{"compound": "gallium nitride", "space_group": "P6_3mc", "system": "B replacing Ga at a screw-type threading dislocation with a c-type Burgers vector, Burgers vector [0001], line along [0001], lowest core structure found, one defect per 10.4 Å of line", "method": "r²SCAN", "remark": "this method missed its lab check in Si; the core shifts or is rebuilt, so it depends on the defects' spacing", "segregation energy from the bulk (charge state 0) to the dislocation core (charge state +2), Fermi level at mid-gap, sign chosen so that positive means attraction [eV]": 2.17, "defect–dislocation binding energy for q = 0, positive for attraction [eV]": 2.02}
{"compound": "amorphous phase of In-Ga-Zn-O with 1:1:4 cation stoichiometry", "system": "Ga atom (bonded to 4 O at 1.84 to 1.88 Å) (the higher in coupling of 2 such), defect-free, quenched sample 6", "method": "HSE06 on r2SCAN geometries", "remark": "such values missed their lab check; a learned potential made the glass", "quadrupole interaction constant C_Q of the ⁷¹Ga nucleus [MHz]": 15.7}
{"compound": "hydroxylated monoclinic ZrO2(-111), with 4.5 bridging OH per nm²", "system": "F atom (bonded to Cl; accepting an H bond from O) of intact adsorbed ClF3, coverage 0.75 per nm²", "method": "r2SCAN on r2SCAN+rVV10 geometries", "remark": "at best metastable, as a reacted form is lower; less sure, as electrons probably drifted into a level that the hole pulls down", "Q_Bader of F (final state, incl. core-hole charge) [e]": 0.05, "core-hole-induced increase in the adsorbate's Bader electron count (overestimates CT)": 0.38}
{"compound": "reaction 2 Ni(dmap)2(g) + 4 SiHCl3(g) → Ni2Si(s) + 4 CH3N(CH3)CH2C(CH3)O(g) + 3 SiCl4(g) + 4 H2(g)", "system": "dmap: 1-dimethylamino-2-propoxide", "method": "optB88-vdW//rev-vdW-DF2", "remark": "this method missed its lab check, putting depositions too far uphill", "ZPE-uncorrected reaction energy (electronic energies only) [eV]": 0.88, "Gibbs free energy of reaction at 200 °C and 1 bar partial pressure of each gas [eV]": -3.90, "Gibbs free energy of reaction at 300 °C and 1 bar partial pressure of each gas [eV]": -4.74, "Gibbs free energy of reaction at 400 °C and 1 bar partial pressure of each gas [eV]": -5.59}
{"compound": "otherwise clean GaAs(001) with the β2(2×4) reconstruction", "system": "reaction PH2* + H* → PH* + H2(g) (elimination from an adsorbed fragment; the group's H leaves with the other site's H) at a threefold atom at the trench's edge and the dimer atom that it bears (Ga-PH2 and As-H), 2.55 nm² cell", "method": "rev-vdW-DF2//r2SCAN+rVV10", "remark": "not checked against measurements; the path's product lies well above the lowest", "energy of reaction to the separated products [eV]": 1.24, "reaction energy to the adsorbed products, before desorption [eV]": 1.17, "energy required to desorb the gaseous product [eV]": 0.06}
{"compound": "amorphous SiO2 surface at a coverage of 4.1 F atoms per nm²", "system": "Hf atom (bonded to 4 N, and to O of the surface) of intact adsorbed Hf(NEt2)4, coverage 0.69 per nm²", "method": "PBEsol ΔSCF on r2SCAN+rVV10 geometries", "remark": "not checked against measurements; one small patch, and a learned potential made the glass; the surface is metastable, as it has a lower form; less sure for a transition metal in a compound", "core-level Hf 4f7/2 binding-energy shift (relative to Hf bonded to 4 N in gaseous Hf(NEt2)4) [eV]": 1.06}
{"compound": "InGaZnO4 in the amorphous phase", "system": "O atom (bonded to 1 In, 1 Ga and 2 Zn; 2.96 Å from the defect) at an O vacancy holding one H (charge -1; as H on metal; the missing O was bonded to 1 In and 2 Ga; nearest metals Ga at 1.7 Å, Ga at 1.8 Å, In at 2.4 Å, Zn at 2.8 Å and Zn at 3.2 Å)", "method": "r²SCAN", "remark": "such values missed their lab check; a learned potential made the glass; metals trap two of the electrons, and in HSE06 such forms are almost never as stable as charge +1", "¹⁷O quadrupolar coupling constant C_Q [MHz]": -1.91, "electric field gradient asymmetry parameter": 0.01}
{"compound": "hexagonal lanthana", "space_group": "P-3m1", "system": "Al_La-Zr_La complex, in its lowest form at each charge", "method": "r²SCAN", "remark": "not checked against measurements", "algebraically smallest eigenvalue of P_ij, the elastic dipole tensor, in the +1 charge state with E_F at the valence-band edge (positive if the crystal expands) [eV]": -23.0, "second-largest principal value of the elastic dipole tensor P_ij at q = +1 with the Fermi level at the valence band edge (positive sign for expansion) [eV]": -18.1, "largest principal value of the elastic dipole tensor in charge state +1 with the Fermi level at the VBM (positive for lattice expansion) [eV]": 0.9}
{"compound": "beta-gallium(III) oxide", "system": "Fe_Ga-S_O complex, charge +2, spin 5/2, on the O site with 3 Ga at a mean 1.91 Å and the Ga site with 6 O at a mean 2.00 Å, about C1 symmetry, nucleus: Ga with 4 O at 1.84 to 1.86 Å, 3.37 Å from the atom with the most spin", "method": "r2SCAN on HSE06 geometries", "remark": "the isotropic part lacks core polarization; in a test radical the isotropic part was over 25% off the all-electron value", "A_iso(⁶⁹Ga) [MHz]": 8.88, "axial hyperfine coupling constant b of ⁶⁹Ga (with A∥ = a + 2b) [MHz]": 0.90}
{"compound": "antipolar orthorhombic (Pbca) HfO2 with Sn on 6.25% of the cation sites", "system": "clamped to the polar phase's (111) plane at +2% biaxial strain, in its own lowest orientation, one quasi-random Hf30Sn2O64 cell", "method": "HSE06 on r2SCAN+rVV10 geometries", "remark": "not checked against measurements", "energy relative to the polar o-phase (Pca2_1) film [meV per formula unit]": 7.0}
{"compound": "MgO", "space_group": "Fm-3m", "system": "Cd on Mg's site, charge +1, spin 1/2, about D2h symmetry, nucleus: O with 5 Mg at 2.09 to 2.15 Å and 1 Cd at 2.17 Å, 3.04 Å from the atom with the most spin, mean of 2 alike", "method": "DD-PBE0 on HSE06 geometries", "isotropic ¹⁷O HFCC [MHz]": -23.1, "uniaxial hyperfine constant b of the oxygen-17 nucleus (A∥ = a + 2b) [MHz]": -28.1, "¹⁷O quadrupolar coupling constant C_Q [MHz]": -4.54, "∫(ρ↑ − ρ↓) dV over the atom's Voronoi cell [electrons]": 0.165}
{"compound": "Ru(0001), with a quarter layer of O in hcp hollows (2×2)", "system": "band of the antisymmetric Ti-O stretch of O bonded to three Ru and Ti (mixed with the Ru-O stretch of O bonded to three Ru and Ti; one mode per cell) at the reacting site after the step TiCl4 → TiCl3* + Cl*, 1.0 nm² cell", "method": "PBEsol", "remark": "not checked against measurements; the product may have lower forms", "I_IR per cell (E ⊥ surface) [km/mol]": 8.6}